First-principles data

At the PBEsol level, the band of the symmetric C-H stretch of CH2 bonded to C and Si (mixed with the C-H stretch of CH2 bonded to two C; one mode per cell) at the reacting site after the step Si-H* + Si(nPr)(OMe)3 → Si-Si(nPr)(OMe)2* + MeOH on H-passivated Si(100)-2×1 surface made up of H–Si–Si–H dimers (in-plane cell area of 1.2 nm²) (remark: not checked against measurements; the product may have lower forms; rough, from few k-points) shows an in-plane infrared intensity I_x + I_y per cell of 11 km/mol.
According to PBEsol, the band of the bend of OH bonded to Si (mixed with the Si-O stretch of OH bonded to Si; motion of the slab's own bonds; the 2nd highest in wavenumber of 4 such; one mode per cell) at the reacting site before the step O-H* + SiMe3(NMe2) → O-SiMe2(NMe2)* + CH4 on a-SiO₂ with 4.1 surface OH sites per nm² (in-plane cell area of 1.5 nm²) (remark: not checked against measurements; one small patch, and a learned potential made the glass) has an absolute IR intensity A per cell (E-field perpendicular to the surface) of 0.0 km/mol.
According to r²SCAN+rVV10, the band of the symmetric C-H stretch of CH3 bonded to C (3 modes per cell) at the reacting site after the step O-H* + Hf(NEtMe)4 → O-Hf(NEtMe)3* + HNEtMe on (2×1)-reconstructed Ge(100) surface with each dimer capped by one OH and one H and all OH on the same side of the row (in-plane cell area of 1.3 nm²) (remark: not checked against measurements; this method's intensities are noisy on Si and Ge, and weak ones by twofold or more; the product may have lower forms) has an absolute IR intensity A per cell (E-field perpendicular to the surface) of 7.6 km/mol.
At the rev-vdW-DF2 level, the band of the rock of CH3 bonded to C (mixed with the rock of CH3 bonded to N; rock of CH2 bonded to C and N; the highest in wavenumber of 4 such; 2 modes per cell) at the reacting site after the step Hf(NEtMe)4 → Hf(NEtMe)3* + NEtMe* on clean (0001) surface of the β polymorph of Si₃N₄ (in-plane cell area of 1.5 nm²) (remark: not checked against measurements; the product may have lower forms) shows an absolute IR intensity A per cell (E-field perpendicular to the surface) of 5.5 km/mol.
At the r²SCAN+rVV10 level, the band of the bend of OH bonded to two Al and Mo (mixed with the bend of OH bonded to two Al; the highest in wavenumber of 4 such; one mode per cell) at the reacting site after the step O-H* + MoOCl4 → O-MoOCl3* + HCl on hydroxyl-terminated α-Al₂O₃(0001) (15.3 μ-OH/nm²) (in-plane cell area of 1.4 nm²) (remark: not checked against measurements; the product may have lower forms) shows an absolute IR intensity A per cell (E-field perpendicular to the surface) of 16 km/mol.
According to PBEsol, the band of the Hf-O stretch of OH bonded to Hf (mixed with the torsion of OH bonded to Hf; 3 modes per cell) on hydroxylated (1̄11) surface of monoclinic HfO₂ with 2.3 terminal OH/nm² and 2.3 bridging OH/nm² (in-plane cell area of 1.3 nm²) (remark: not checked against measurements; rough, from few k-points) has an in-plane infrared intensity I_x + I_y per cell of 94 km/mol.
According to PBEsol, the band of the Al-N stretch of NH bonded to Al and N (mixed with the skeletal bend at NH2 bonded to Al and N; one mode per cell) at the reacting site after the step N2H4(g) → N2H3* + H* (at two bonded surface atoms (bare Al and bare N)) on clean AlN(10-10) (1.2 nm² cell) (remark: not checked against measurements; the product may have lower forms; rough, from few k-points) has an in-plane infrared intensity I_x + I_y per cell of 65 km/mol.
At the r²SCAN+rVV10 level, the band of the Si-H stretch of SiH bonded to three C (5 modes per cell) at the reacting site before the step Si-H* + MoO2Cl2 → Si-MoO2Cl* + HCl on 4H-SiC(0001), with one H on each top Si atom (1.0 nm² cell) (remark: not checked against measurements) shows an absolute IR intensity A per cell (E-field perpendicular to the surface) of 82 km/mol.